crystal & case & theory & remark & Hill bulk modulus [GPa] & Hill shear modulus [GPa] \\
\hline
Si-doped t-Hf0.5Zr0.5O2 (P42/nmc) with 3.12% cation substitution and 1.56% of O sites vacant, the vacancies left uncompensated & cell and ions relaxed to zero stress, single Zr16Hf15SiO63 SQS cell & r²SCAN+rVV10 & not checked against measurements & 188 & 53 \\
polar orthorhombic (Pca21) HfO2 with Pb on 6.25% of the cation sites and compensating vacancies on 3.12% of the O sites & stress-free, one quasi-random Hf30Pb2O62 cell & r²SCAN & not checked against measurements & 190 & 103 \\